Simulation summary

1. low-density non-crystalline InGaZnO<sub>4</sub> (mass density 4.75 g/cm³), O atom (bonded to 3 In and 1 Ga; to 2 In and 1 Ga without the defect; 3.90 Å from the defect) at an O vacancy (charge 0; the missing O was bonded to 3 In; nearest metals In at 1.9 Å, In at 2.1 Å, In at 2.4 Å, Ga at 3.3 Å and Ga at 3.6 Å): HSE06 on r2SCAN geometries (remark: such values missed their lab check; a learned potential made the glass) oxygen-17 quadrupolar coupling C_Q 3.47 MHz